First-principles data

According to GGA-PBEsol, Ga3Al3P4Sb2 (space group Pmm2) has a longitudinal sound velocity vl (polycrystalline) of 5.652 km s⁻¹, a transverse elastic wave velocity in the polycrystal of 3.216 km s⁻¹ and an elastic Debye temperature θD of 375.4 K.

At the rVV10 level, Se5S3 (space group P1) shows a volume of 28 Å³/atom.

At the GGA-PBEsol level, Cs2RbAsF6 (space group Fm-3m) shows an E_f of -2.5 eV/atom.

At the HSE level, MgTaN2 (space group R-3m) shows an E_f of -1.1 eV/atom.

According to PET-OMAD-S (machine-learned potential), ZnLaSi (space group P-6m2) (+2% biaxial strain in the (0001) plane) has a volume of 22 Å³/atom.

According to GGA-PBEsol, tetragonal TiSnO3 (space group P4mm) has a highest phonon frequency at q = 0 for the cell used in the calculation of 836.4 cm-1.

At the HSE level, In3Al2P2As3 (space group R3m) (on the lattice of In3Ga2P2As3) shows a calculated smallest valence-to-conduction band gap at the same k-point of 1.373 eV.

At the GGA-PBEsol level, Y2Sc2CSn2 (space group I4/mmm) shows an E_f of -0.9 eV/atom.

At the PET-MAD-S 1.6 (machine-learned potential) level, In3GaP2Sb2 (space group Pmm2) shows an E_f of -0.3 eV/atom.

At the HSE level, ordered ZnGeP1.5Sb0.5 (space group C2) (-2.4% uniaxial strain along [010]) shows a cell parameter a of 12.46 Å, a b of 5.485 Å, a unit-cell parameter c of 5.703 Å, a ρ_calc of 4.671 g/cm3, an avg. NN distance rNN of 2.380 Å and a smallest first-neighbour distance of antimony of 2.583 Å.

According to OFR2, VMoSiGe (space group Pmm2) has a volume of 14 Å³/atom.

According to rSCAN, ordered Ba0.5Sr0.5SnN2 (space group I-4) has an electron effective mass of 0.27 m_0.

According to GGA-PBEsol, La2Si2Te (space group R-3m) has a volume of 25 Å³/atom.

According to r²SCAN, ordered Sn0.5Ge0.5S0.25Se0.5Te0.25 (space group Pmm2) has a ρ_calc of 5.498 g/cm3, an avg. NN distance rNN of 2.712 Å, a cell parameter a of 4.047 Å, a b of 5.974 Å, a unit-cell parameter c of 8.749 Å and an average of the 6 shortest interatomic distances from the Ge site of 2.997 Å.

At the r²SCAN level, Ga3Ba2Si (space group Amm2) (remark: doubtful: two programs disagree under PBEsol) shows a b of 4.327 Å, a unit-cell parameter c of 7.483 Å and an average distance from Ga to its 3 nearest neighbors of 2.496 Å.

According to r²SCAN+D3(BJ)-ATM, AlLiNaKH6 (space group F-43m) has an εs of 11.

According to MACE-MPA-0 (machine-learned potential), Ni3Co (space group R-3m) (+0.8% biaxial strain in the (0001) plane) (remark: without LO-TO splitting) has a highest phonon wavenumber at q = 0 (without LO–TO splitting) of 270 cm-1.

At the HSE level, SnTa4C2P (space group P-6m2) shows a N(E) within ~0.2 eV of EF of 0.320 states/eV per atom, a VRH shear modulus G of 115.8 GPa, an E_Hill of 295.1 GPa, a c11 of 352.0 GPa, a c12 of 113.5 GPa and a c13 of 171.2 GPa.

At the r²SCAN level, Al3PSb2 (space group Imm2) (+4.5% biaxial strain in the (001) plane) (remark: without LO-TO splitting) shows a highest phonon wavenumber at q = 0 (without LO–TO splitting) of 391 cm-1.

According to HSE, Ca3PBr3 (space group Pm-3m) (remark: without LO-TO splitting) has a highest phonon wavenumber at q = 0 (without LO–TO splitting) of 226 cm-1.

According to r²SCAN, Pt2Mo-type Ni2V (+3% uniaxial strain along [001]) has a lowest optical-branch frequency at the BZ center (negative for an imaginary mode) of 195.5 cm-1.

At the HSE level, Bi3Cd2Ca2K4Sb (space group Fmm2) shows a highest phonon frequency at q = 0 for the cell used in the calculation of 199.5 cm-1 and a mixing enthalpy with respect to P-4m2 K2CaCdSb2 and P-4m2 K2CaCdBi2 of 0.917 meV/atom.

At the r²SCAN level, In2AlCo5 (space group I4/mmm) shows a calculated energy band gap of 0.0 eV.

At the PET-OMat-S (machine-learned potential) level, InGa5Sb6 (space group P3m1) (-3% biaxial strain in the (10-10) plane, other dimensions held) (remark: without LO-TO splitting) shows a highest phonon wavenumber at q = 0 (without LO–TO splitting) of 223 cm-1.